sapphire (Al2O3), C–Ga defect pair (C_O–Ga_Al), most stable configuration of each charge state by DD-r2SCAN (remark: the supercell may bias an open shell's anisotropy; not checked against measurements) => slope of the formation energy with tensile biaxial strain in the (001) plane (charge 0) -182 meV/%, slope of the formation energy with tensile strain under uniaxial stress along [100] (charge 0, minimum over orientations) -82 meV/%, slope of the formation energy with tensile strain under uniaxial stress along [100] (charge 0, maximum over orientations) -44 meV/%
m-ZrO2, Ga–vacancy defect pair (Ga_Zr–V_O), most stable configuration of each charge state by r2SCAN (remark: the supercell may bias an open shell's anisotropy; not checked against measurements) => slope of the formation energy with tensile biaxial strain in the (001) plane (charge +2, Fermi level at the valence band top) 93 meV/%, slope of the formation energy with tensile strain under uniaxial stress along [100] (charge +2, Fermi level at the valence band top) 50 meV/%
β-Ga2O3, Hf–Mg defect pair (Hf_Ga–Mg_Ga), most stable configuration of each charge state by DD-r2SCAN (remark: the supercell may bias an open shell's anisotropy; not checked against measurements) => slope of the formation energy with tensile biaxial strain in the (001) plane (charge +1, Fermi level at the valence band top) -191 meV/%, slope of the formation energy with tensile strain under uniaxial stress along [100] (charge +1, Fermi level at the valence band top) -44 meV/%
low quartz (SiO2), Al–N defect pair (Al_Si–N_O), most stable configuration of each charge state by r2SCAN (remark: the supercell may bias an open shell's anisotropy; depends on the cell's size; not checked against measurements) => slope of the formation energy with tensile biaxial strain in the (001) plane (charge +1, Fermi level at the valence band top) -51 meV/%, slope of the formation energy with tensile strain under uniaxial stress along [100] (charge +1, Fermi level at the valence band top, minimum over orientations) -96 meV/%, slope of the formation energy with tensile strain under uniaxial stress along [100] (charge +1, Fermi level at the valence band top, maximum over orientations) 65 meV/%